{"formula": "gas-phase dissociative ionization e⁻ + GeH2(OMe) → GeH2⁺ (as loosely held pieces) + OCH3 + 2 e⁻", "xc": "CCSD(T)//ωB97X-D3(BJ)", "remark": "not checked against measurements", "thermodynamic energy threshold E_thr at 0 K [eV]": 11.55}
{"formula": "the gas-phase dissociative ionization e⁻ + V(O)Me → VMe⁺ + O + 2 e⁻", "xc": "ωB97M-V//ωB97X-D3(BJ)", "remark": "not checked against measurements; unsure, as CCSD(T) disagrees; a structure keeps a stray imaginary mode", "thermodynamic energy threshold E_thr at 0 K [eV]": 12.91}
{"formula": "gas-phase dissociative electron attachment e⁻ + Zr(NMe2)(OH)2 → Zr(OH)2⁻ + NMe2", "xc": "PBE0-D3(BJ)//ωB97X-D3(BJ)", "remark": "not checked against measurements", "thermodynamic energy threshold E_thr at 0 K [eV]": 3.48}
{"formula": "dissociative ionization of gaseous ZnCl2(NH3) into ZnCl(NH3) + Cl⁺ + 2 e⁻ by electron impact", "xc": "PBE0-D3(BJ)//ωB97X-D3(BJ)", "remark": "not checked against measurements", "thermodynamic energy threshold E_thr at 0 K [eV]": 17.56}
{"formula": "the gas-phase ion-pair formation e⁻ + 1-C4H8 → allyl⁺ + CH3⁻ + e⁻", "case": "parent molecule: 1-butene, allyl: allyl radical", "xc": "B2GP-PLYP-D3(BJ)//ωB97X-D3(BJ)", "remark": "not checked against measurements", "thermodynamic energy threshold E_thr at 0 K [eV]": 11.11}
{"formula": "gas-phase dissociative electron attachment e⁻ + SiCl2(NHMe2) → SiCl(NHMe2) + Cl⁻", "xc": "B2GP-PLYP-D3(BJ)//ωB97X-D3(BJ)", "remark": "not checked against measurements", "thermodynamic energy threshold E_thr at 0 K [eV]": 0.91}
{"formula": "gas-phase dissociative ionization e⁻ + HfH(iPr)3 → Hf(iPr)3⁺ (rearranged) + H + 2 e⁻", "xc": "ωB97M-V//ωB97X-D3(BJ)", "remark": "not checked against measurements", "thermodynamic energy threshold E_thr at 0 K [eV]": 8.53}
{"formula": "gas-phase dissociative electron attachment e⁻ + Si(OtBu)2 → Si(OtBu)⁻ + OtBu", "xc": "B2GP-PLYP-D3(BJ)//ωB97X-D3(BJ)", "remark": "not checked against measurements", "thermodynamic energy threshold E_thr at 0 K [eV]": 4.50}
{"formula": "gas-phase dissociative electron attachment e⁻ + SiMe2(OH) → SiMe2⁻ + OH", "xc": "CCSD(T)//ωB97X-D3(BJ)", "remark": "not checked against measurements", "thermodynamic energy threshold E_thr at 0 K [eV]": 3.84}
{"formula": "the gas-phase dissociative ionization e⁻ + P(tBu)Cl2 → P(tBu)Cl + Cl⁺ + 2 e⁻", "xc": "CCSD(T)//ωB97X-D3(BJ)", "remark": "not checked against measurements", "thermodynamic energy threshold E_thr at 0 K [eV]": 16.35}
{"formula": "electron ionization of gaseous CoI with loss of a neutral iodine atom to leave Co⁺ + 2e⁻", "xc": "PBE0-D3(BJ)//ωB97X-D3(BJ)", "remark": "not checked against measurements; includes a large, rough spin-orbit shift", "thermodynamic energy threshold E_thr at 0 K [eV]": 10.40}
{"formula": "electron-induced dipolar dissociation of gaseous LaO(OH) into LaO⁺ and OH⁻", "xc": "PBE0-D3(BJ)//ωB97X-D3(BJ)", "remark": "not checked against measurements", "thermodynamic energy threshold E_thr at 0 K [eV]": 8.31}
{"formula": "the gas-phase dissociative electron attachment e⁻ + InBr3(py) → InBr2(py)⁻ (as loosely held pieces) + Br", "case": "py: pyridine", "xc": "B2GP-PLYP-D3(BJ)//ωB97X-D3(BJ)", "remark": "not checked against measurements", "thermodynamic energy threshold E_thr at 0 K [eV]": 0.77}
{"formula": "dissociative electron capture by gaseous Hf(O)H to give HfO + H⁻", "xc": "B2GP-PLYP-D3(BJ)//ωB97X-D3(BJ)", "remark": "not checked against measurements", "thermodynamic energy threshold E_thr at 0 K [eV]": 1.61}
{"formula": "gas-phase dissociative ionization e⁻ + HfCl3(OSiMe3) → HfCl2(OSiMe3) + Cl⁺ + 2 e⁻", "xc": "PBE0-D3(BJ)//ωB97X-D3(BJ)", "remark": "not checked against measurements", "thermodynamic energy threshold E_thr at 0 K [eV]": 18.24}
{"formula": "gas-phase dissociative ionization e⁻ + SnMe2(NMe2) → SnMe(NMe2)⁺ + CH3 + 2 e⁻", "xc": "r²SCAN-D4//ωB97X-D3(BJ)", "remark": "not checked against measurements", "thermodynamic energy threshold E_thr at 0 K [eV]": 8.49}